{"formula": "PdNiTe", "sg": "Pnma", "xc": "PET-OMat-S (machine-learned potential)", "formation energy [eV per atom]": -0.25}
{"formula": "SnSi4C3Ge2", "sg": "Imm2", "case": "free-standing 2D crystal, thickness of 2 layers", "xc": "optB88-vdW", "remark": "doubtful", "work function [eV]": 4.97}